DFT results

gas-phase reaction CrO2Me2 → CrO2Me + Me | a collision-limit estimate on ωB97M(2)//PBE0-D3(BJ) (remark: not checked against measurements) | maximum possible log10 k∞ at 200 °C, k∞ in s⁻¹: -11.0 | maximum possible log10 k∞ at 300 °C, k∞ in s⁻¹: -5.9 | maximum possible log10 k∞ at 400 °C, k∞ in s⁻¹: -2.3
surface reaction Ta(NH₂)F₅* → TaF₅* + NH₂* on the N termination of ε-phase TaN(101̄1) | rev-vdW-DF2 (remark: the barrier may be far too high, as the path may not begin at the reactant's lowest pose) | Ta–N distance in the transition state, breaking bond: 3.09 angstrom | magnitude of the imaginary frequency at the transition state in the rigid-slab approximation: 157 cm⁻¹ | q_Bader(ads) at the TS: -0.93 e | ZPE correction to the forward barrier: -0.07 eV
amorphous multicomponent oxide with In, Ga and Zn cations in a mole ratio of 1:4:1, O atom (bonded to 3 Ga at 1.89 to 1.93 Å), defect-free quenched configuration #1 | r2SCAN with semicore states (remark: such values missed their lab check; a learned potential made the glass) | ¹⁷O QCC (C_Q): 6.57 MHz
amorphous SiO₂ with 4.1 OH nm⁻² after the reaction O-H* + MoOCl₄ → O-MoOCl₃* + HCl, reaction MoOCl3* + H2 → MoHCl3(OH)*, 1.45 nm² surface unit cell | optB88-vdW//r2SCAN+rVV10 (remark: not checked against measurements; one patch of a glass that a learned potential made; the slab has a lower form) | barrier height measured from the adsorbed state: 2.27 eV | ΔETS (vs. separated reactants): 2.24 eV | ΔE_rxn (separated reactants → adsorbed products): 1.18 eV
neutral B atom interacting with a neutral Mo atom in vacuum, most stable electronic state found, E = 0 for the dissociated atoms | scalar-relativistic ωB97M-V (remark: not checked against measurements) | V(r = 1.5 Å): -0.756 eV | V(r = 1.6 Å): -1.666 eV
vacuum-separated HfO₂ (001) slab containing 6 cation planes and constructed from the non-centrosymmetric orthorhombic structure (space group Pca2_1), P along [001], double-sided H₂O adsorption (3 per face) with 1 H⁺ removed at P+ and re-adsorbed at P−, all per 26 Å² cell | LDA on r2SCAN+rVV10 geometries (remark: not checked against measurements; rough, as the bare film leaves this phase) | H₂O adsorption energy per cell relative to the bare film (negative = favorable): -9.656 eV
alpha-aluminum(III) oxide, C substituting for Al (C_Al), charge +1, atom: O with 3 Al at 1.76 to 1.87 Å, 2.8 Å from the defect | HSE06 ΔSCF on r2SCAN geometries (remark: such values missed their lab check) | O 1s core-level shift (CLS) referenced to the ideal bulk crystal: -0.73 eV
amorphous HfO2 between TiN(001) electrodes, O atom (bonded to 2 Hf at 2.00 Å and 1 Ti at 2.04 Å; 2.9 Å from the defect's centre; 2.0 Å into the amorphous HfO2 from the electrode's outer plane) at O on N's site (in the electrode's outer plane) in a stack | PBEsol ΔSCF on r2SCAN geometries (remark: atoms' shifts narrowly missed their lab check; one small model of the interface; the stack has a lower, rebuilt form; the shift's zero is unsure by a few tenths of an eV) | O 1s BE shift (reference: mean peak position in defect-free amorphous HfO₂, 3–5.5 Å from the metal): -0.36 eV | O 1s ΔBE, initial-state part (ref. mean line 3–5.5 Å from the metal in defect-free a-HfO₂): -0.24 eV | final-state term of ΔEB(O 1s) relative to the mean EB at 3–5.5 Å from the metal in defect-free amorphous HfO₂: -0.12 eV
Ag at the Σ11 (332)[11̄0] symmetric tilt grain boundary of fcc Cu, areal solute density 1/1.20 nm⁻² | RPBE (remark: only its sign in r2SCAN was checked against measurements) | ΔW_sep per solute atom (Rice-Wang), solute at the most stable site of either fracture surface, negative for embrittlement: -0.28 eV
F-43m SiGe host with bismuth incorporated at 1.56% of the germanium lattice positions (3.7×10²⁰ cm⁻³), chemically ordered alloy, periodic neutral impurities, r2SCAN lattice of the undoped host, spin-orbit coupling neglected | r²SCAN (remark: not checked against measurements) | no. of mobile electrons per dopant atom: 1
GaN:As (wurtzite, 2.08% of anion sites substituted), no applied stress or strain, modeled with a Ga₄₈N₄₇As cell | r2SCAN+rVV10 (remark: not checked against measurements) | stiffened longitudinal acoustic velocity along c: 8.07 km s⁻¹
gas-phase silylation reaction AlF₃ + SiHCl₃ → Al(SiCl₃)F₂ + HF | PW6B95-D3(BJ)//ωB97X-D3(BJ) (remark: not checked against measurements) | ΔH_rxn at 298 K: 165.7 kJ/mol
Ag at the Σ9 (114)[1-10] symmetric tilt grain boundary in bcc Mo, substituting for Mo, 1.19 solute atoms per nm² | r²SCAN | minimum Ag-Mo internuclear distance: 2.78 angstrom | Bader-analysis charge state of the silver solute (negative = electrons gained): -0.34 e | change in grain boundary normal expansion with respect to the clean boundary: 0.04 angstrom
(110) facet of polar orthorhombic Hf₀.₅Zr₀.₅O₂ (space group Pca21), polar axis c, bare, lowest termination found | r2SCAN+rVV10 (remark: not checked against measurements) | surface energy: 1.97 J/m²
gas-phase silylation reaction AlH(CH₃)₂ + SiH₂Cl₂ → AlH(SiHCl₂)(CH₃) + CH₄ | ωB97X-D3(BJ) | reaction entropy change ΔS at 298 K and a pressure of 1 bar: -5.9 J/(mol K) | zero-point energy correction to the reaction enthalpy: 5.0 kJ/mol
β-Si3N4(0001) with 6.0 NH2 and 6.0 NH per nm², band of the symmetric N-H stretch of weakly hydrogen-bonded NH2 bonded to Hf and Si (one mode per cell) at the reacting site after the step N-HfCl3* + NH3 → N-HfCl2(NH2)* + HCl (earlier: HfCl4 binds at N-H and loses Cl as HCl), 1.5 nm² cell | r2SCAN+rVV10 (remark: such values missed their lab check in r2SCAN+rVV10; the product may have lower forms; rough for a hydrogen-bonded group) | anharmonic wavenumber ν̃_anh (Morse approximation): 3325 cm⁻¹
low-density a-InGaZnO₄ model with ρ = 4.75 g·cm⁻³, O atom (neighbours Zn at 1.85 Å (which has 3 O), In at 2.08 Å (6 O), In at 2.12 Å (5 O); 2.79 Å from the defect) at interstitial H (charge 0; as H on metal; nearest metals Zn at 1.7 Å, Ga at 2.0 Å, Zn at 3.3 Å, Zn at 3.7 Å and In at 3.7 Å) | r²SCAN (remark: a learned potential made the glass; the structure isn't a minimum in HSE06; this form is never the stable one in HSE06) | s-orbital spin population in the atom's PAW sphere: 0.003 electrons | α minus β p-electron population in the atom's PAW sphere: 0.103 electrons
non-crystalline In-Ga oxide of metal composition In:Ga = 3:1, O atom (bonded to 3 In at 2.03 to 2.13 Å), defect-free quenched configuration #3 | r2SCAN with semicore states (remark: such values missed their lab check; a learned potential made the glass) | ¹⁷O QCC (C_Q): 4.56 MHz
the gas-phase reaction Si(OMe)3(OSiMe3) → Si(OMe)3 + OSiMe3 | CCSD(T)//PBE0-D3(BJ) (remark: not checked against measurements) | BDE at 298 K: 609.1 kJ/mol
gas-phase EI fragmentation pathway TiCl(NH₂)₃ + e⁻ → [TiCl(NH₂)₂]⁺ + NH₂ + 2e⁻ | r2SCAN-D4//ωB97X-D3(BJ) (remark: not checked against measurements) | 0 K thermochemical threshold energy: 10.62 eV
Ni(CH2CHCH2)2 adsorbed on Ni(111) | rev-vdW-DF2 | shortest Ni(adsorbate)–Ni(surface) bond length: 2.34 angstrom | minimum bond length from adsorbed-species carbon to surface nickel: 2.09 angstrom | largest Ni-C bond length inside the adsorbate: 2.26 angstrom | longest C-C bond length in the adsorbate: 1.47 angstrom
gaseous Nb(NEt2), name: (diethylamido)niobium | ωB97M-V without VV10//ωB97X-D3(BJ) (remark: not checked against measurements) | static isotropic electronic polarizability α_iso: 22.9 Å^3
B1 magnesium monoxide, Cu substituting for Mg (Cu_Mg), defect charge of -1 | r²SCAN | Cu off-centering distance d_off: 0.00 angstrom
gaseous AlMe(NMe2)2, name: bis(dimethylamido)(methyl)aluminium | ωB97M-V//ωB97X-D3(BJ) (remark: the ion is at best metastable) | root-mean-square orbital radius r_rms of the excess electron (relaxed anion): 2.6 angstrom
transfer of one hydrogen atom from adsorbed NH₂N to the Mo/N-terminated β-Mo₂N(001) surface to leave adsorbed NHN | RPBE//rev-vdW-DF2 (remark: not checked against measurements) | energy change of the surface reaction, each species adsorbed on its own: -0.58 eV
non-crystalline In-Zn oxide of metal composition In:Zn = 2:1, O atom (bonded to 4 In; 2.68 Å from the defect) at an O vacancy holding one H (charge +1; as H on metal; the missing O was bonded to 3 In; nearest metals In at 2.0 Å, In at 2.1 Å, In at 2.8 Å, In at 3.3 Å and In at 3.7 Å) | r²SCAN (remark: such values missed their lab check; a learned potential made the glass) | ¹⁷O QCC (C_Q): 1.78 MHz | quadrupolar asymmetry parameter ηQ: 0.82
amorphous In-Ga-Zn oxide (In:Ga:Zn = 1:1:2), Zn atom (bonded to 4 O; 3.05 Å from the defect) at interstitial H (charge +1; as a hydroxyl; nearest metals Zn at 2.2 Å, Zn at 2.5 Å, Zn at 2.5 Å, In at 2.7 Å and Zn at 3.1 Å) | HSE06 on r2SCAN geometries (remark: such values missed their lab check; a learned potential made the glass; the sign means little, as η is near 1) | ⁶⁷Zn quadrupole coupling C_Q (eQV_zz/h): 15.7 MHz
Al in place of Hf at the 180° domain wall on (010) in polar orthorhombic (Pca21) Hf0.5Zr0.5O2, with the tetragonal pattern kept and the polar layers in register, cations ordered in planes that alternate along c, at +1% biaxial strain across the polar axis, charge -1, defect at (0, 0, 0) of the non-polar parent's cell, one defect per 53 Å² of wall, wall moving with oxygen staying in its cation tetrahedron | r2SCAN on r2SCAN+rVV10 geometries (remark: not checked against measurements; the wall slides freely from some places; uncorrected for its images' field, which can attract the wall) | maximum cumulative energy rise as the domain wall passes the defect, easier direction: 0.593 eV | overall barrier to wall passage through the defect, higher-barrier direction: 0.595 eV
isolated slab of 6 cation layers cleaved from bulk rutile TiO₂ (P42/mnm) along the (101) plane, 2×1 lateral supercell (A = 50 Å²), top and bottom surfaces each carrying 2 NH₃ | one-shot HSE06 on r2SCAN+rVV10 orbitals and geometries (remark: not checked against measurements) | specific surface energy (mean of both faces, relative to the crystal and free NH3 at 0 K): 0.38 J/m2 | binding energy per adsorbed NH₃ relative to the pristine film (negative for favorable binding): -1.134 eV
Si0.5Ge0.5(100)-(2×1), with one H on each dimer atom, surface Si atom (bonded to H and 3 Ge; level with the surface's top heavy atom) | r2SCAN+rVV10 (remark: one random arrangement of the alloy) | silicon–hydrogen bond length: 1.49 angstrom | length of the shortest silicon–germanium bond: 2.38 angstrom | longest Si-Ge bond distance: 2.44 angstrom
bare Ru(0001), MoCl5 adsorbed on a full inhibitor layer of pyridine (bound by pyridine → pyridine*; 2.5 per nm²), 1.57 nm² cell | rev-vdW-DF2//r2SCAN+rVV10 (remark: not checked against measurements) | molecular adsorption energy, E(surface + molecule) − E(surface) − E(molecule): -1.60 eV
activated complex through which Zn(CH₃)₂ and SiH₂Cl₂ exchange ligands in the gas phase to form Zn(CH₃)Cl and SiH₂ClCH₃, on the singlet potential energy surface | ωB97X-D3(BJ) | unsigned imaginary frequency νi: 206 cm⁻¹ | bond length d_Zn–Si of the additional bond between the two reacting species: 2.67 angstrom | Mayer bond order of the extra zinc–silicon bond connecting the two reactant fragments: 0.14 | bond length d_Zn–Cl of the additional bond between the two reacting species: 2.58 angstrom | Mayer bond order of the extra zinc–chlorine bond connecting the two reactant fragments: 0.28 | Hirshfeld charge of the first reactant fragment: 0.11 e